Computed values

| formula | space group | system | method | remark | result | lab value |
|---|---|---|---|---|---|---|
| wulfenite (PbMoO₄) | I4₁/a | temperature: 300 | Boltzmann equation in PET-MAD, on a structure that the potential relaxed and DFT didn't | - | MLIP-BTE ⟨κ_lat⟩ at 300 K 1.28 W/(m·K); lattice thermal conductivity (LTC) along the highest-LTC direction, MLFF-based BTE, 300 K 1.34 W/(m·K); min. principal κL (300 K, BTE, MLIP) 1.17 W/(m·K); ratio of κL along the most conductive direction to that along the least conductive at 300 K (Boltzmann transport, ML interatomic potential) 1.15; κL,avg (300 K, isotopically pure, BTE, MLIP) 1.29 W/(m·K); average phonon linewidth-to-frequency ratio at 300 K from the Boltzmann transport equation with a machine-learned interatomic potential 5.18 % | thermal conductivity 1.5 W/(m K) (scheelite, single crystal, 298 K) |
| CuMgInTe₃ | C222₁ | temperature: 300 | Boltzmann equation in PET-MAD, on a structure that the potential relaxed and DFT didn't | - | MLIP-BTE ⟨κ_lat⟩ at 300 K 7.89 W/(m·K); lattice thermal conductivity (LTC) along the highest-LTC direction, MLFF-based BTE, 300 K 8.78 W/(m·K); min. principal κL (300 K, BTE, MLIP) 6.29 W/(m·K); ratio of κL along the most conductive direction to that along the least conductive at 300 K (Boltzmann transport, ML interatomic potential) 1.40; κL,avg (300 K, isotopically pure, BTE, MLIP) 8.06 W/(m·K); average phonon linewidth-to-frequency ratio at 300 K from the Boltzmann transport equation with a machine-learned interatomic potential 1.34 % | - |
| TlCrAsO₆ | C2 | temperature: 300 | Boltzmann equation in PET-OMat, on a structure that the potential relaxed and DFT didn't | without scattering by spins | MLIP-BTE ⟨κ_lat⟩ at 300 K 4.03 W/(m·K); lattice thermal conductivity (LTC) along the highest-LTC direction, MLFF-based BTE, 300 K 4.45 W/(m·K); min. principal κL (300 K, BTE, MLIP) 3.26 W/(m·K); ratio of κL along the most conductive direction to that along the least conductive at 300 K (Boltzmann transport, ML interatomic potential) 1.37; κL,avg (300 K, isotopically pure, BTE, MLIP) 4.03 W/(m·K); a-axis lattice thermal conductivity at 300 K (BTE, machine-learned potential) 4.37 W/(m·K) | - |
| Ti₂CSe | P6₃/mmc | temperature: 300 | Boltzmann equation in PET-MAD, on a structure that the potential relaxed and DFT didn't | without scattering by electrons; metallic, and in good metals electrons carry most of the heat; the lattice part leaves out scattering by electrons, so may be too high | MLIP-BTE ⟨κ_lat⟩ at 300 K 24.20 W/(m·K); lattice thermal conductivity (LTC) along the highest-LTC direction, MLFF-based BTE, 300 K 25.99 W/(m·K); min. principal κL (300 K, BTE, MLIP) 20.62 W/(m·K); ratio of κL along the most conductive direction to that along the least conductive at 300 K (Boltzmann transport, ML interatomic potential) 1.26; κL,avg (300 K, isotopically pure, BTE, MLIP) 30.46 W/(m·K); a-axis lattice thermal conductivity at 300 K (BTE, machine-learned potential) 25.99 W/(m·K) | - |
| MgGaTi(PO4)3 | R3c | temperature: 300 | Boltzmann equation in PET-MAD, on a structure that the potential relaxed and DFT didn't | - | MLIP-BTE ⟨κ_lat⟩ at 300 K 3.05 W/(m·K); lattice thermal conductivity (LTC) along the highest-LTC direction, MLFF-based BTE, 300 K 3.16 W/(m·K); min. principal κL (300 K, BTE, MLIP) 2.82 W/(m·K); ratio of κL along the most conductive direction to that along the least conductive at 300 K (Boltzmann transport, ML interatomic potential) 1.12; κL,avg (300 K, isotopically pure, BTE, MLIP) 3.05 W/(m·K); average phonon linewidth-to-frequency ratio at 300 K from the Boltzmann transport equation with a machine-learned interatomic potential 2.80 % | - |
| AgIn₅Se₈ | P4̄2m | temperature: 300 | Boltzmann equation in PET-MAD, on a structure that the potential relaxed and DFT didn't | - | MLIP-BTE ⟨κ_lat⟩ at 300 K 1.96 W/(m·K); lattice thermal conductivity (LTC) along the highest-LTC direction, MLFF-based BTE, 300 K 2.43 W/(m·K); min. principal κL (300 K, BTE, MLIP) 1.02 W/(m·K); ratio of κL along the most conductive direction to that along the least conductive at 300 K (Boltzmann transport, ML interatomic potential) 2.38; κL,avg (300 K, isotopically pure, BTE, MLIP) 1.98 W/(m·K); average phonon linewidth-to-frequency ratio at 300 K from the Boltzmann transport equation with a machine-learned interatomic potential 2.23 % | - |
| CuCrO₄ | P1̄ | temperature: 300, grain: 20 | Boltzmann equation in PET-OMat, on a structure that the potential relaxed and DFT didn't | without scattering by spins | MLIP-BTE ⟨κ_lat⟩ at 300 K 2.62 W/(m·K); lattice thermal conductivity (LTC) along the highest-LTC direction, MLFF-based BTE, 300 K 3.76 W/(m·K); min. principal κL (300 K, BTE, MLIP) 1.03 W/(m·K); ratio of κL along the most conductive direction to that along the least conductive at 300 K (Boltzmann transport, ML interatomic potential) 3.64; κL,avg (300 K, isotopically pure, BTE, MLIP) 2.62 W/(m·K); a-axis lattice thermal conductivity at 300 K (BTE, machine-learned potential) 1.78 W/(m·K) | - |
| Zn₃InGaO₆ | R3m | temperature: 300 | Boltzmann equation in PET-MAD, on a structure that the potential relaxed and DFT didn't | - | MLIP-BTE ⟨κ_lat⟩ at 300 K 23.20 W/(m·K); lattice thermal conductivity (LTC) along the highest-LTC direction, MLFF-based BTE, 300 K 27.84 W/(m·K); min. principal κL (300 K, BTE, MLIP) 13.91 W/(m·K); ratio of κL along the most conductive direction to that along the least conductive at 300 K (Boltzmann transport, ML interatomic potential) 2.00; κL,avg (300 K, isotopically pure, BTE, MLIP) 24.36 W/(m·K); average phonon linewidth-to-frequency ratio at 300 K from the Boltzmann transport equation with a machine-learned interatomic potential 1.19 % | - |